We ran LAK with a full core hole on r2SCAN geometries on an O atom (of a hydroxyl; neighbours Ga at 1.84 Å (which has 4 O), Zn at 2.00 Å (4 O); H at 0.982 Å; 0.98 Å from the defect) at interstitial H (charge +1; as a hydroxyl; nearest metals Ga at 2.3 Å, Zn at 2.6 Å, Zn at 2.8 Å, Ga at 3.3 Å and In at 3.5 Å) in low-density a-InGaZnO4 (ρ = 5.24 g/cm³) (1 eV broadening, energy scale calibrated to ZnO's measured peak) (remark: not checked against measurements; a learned potential made the glass) and found that its σ_abs at the only O K-edge peak is 1.35 Mb.
We ran r2SCAN+rVV10 on the reaction OH(surface) + HF(g) → F(surface) + H2O(g) on rearranged form of amorphous SiO2 with OH, after replacing 4.1 OH per nm² by F (1.45 nm² cell) (remark: not checked against measurements; a rebuilt layer, which a real surface needn't reach; one patch of a glass that a learned potential made) and found that its cumulative average reaction energy up to this coverage, starting from zero is -0.34 eV and its mean energy of reaction for raising the coverage from 2.8 per nm² to this value is -0.30 eV.
When the etch step (*Si)SiH2Cl + HCl(g) → *SiH + SiH2Cl2(g) (HCl breaking the last Si-Si back bond) on Si(111):H (1 H per top Si) (1.15 nm² cell) is calculated with transition-state theory on HSE06-D3(BJ)//r2SCAN+rVV10 with a CCSD(T) cluster correction (remark: r2SCAN+rVV10 missed its lab check on barriers), the log10 of the reaction rate per free site in s⁻¹ from the gas phase at 1 Torr and 25 °C is -23.9, the log10 of the reaction rate per free site in s⁻¹ from the gas phase at 1 Torr and 250 °C is -12.6, the log10 of the reaction rate per free site in s⁻¹ from the gas phase at 1 Torr and 600 °C is -6.5, the log₁₀ of the surface reaction rate constant k (s⁻¹) from the adsorbed state at 25 °C is -17.6 and the log₁₀ of the surface reaction rate constant k (s⁻¹) from the adsorbed state at 250 °C is -5.2.
We ran r²SCAN on tantalum incorporated on the hafnium sublattice in baddeleyite-type hafnia (net spin 0 μB at charge +1 and 1 μB at charge 0) (remark: such energies were too low in their lab check) and found that its vertical excitation energy from the defect level to the CBM, initial charge state 0 is 1.53 eV.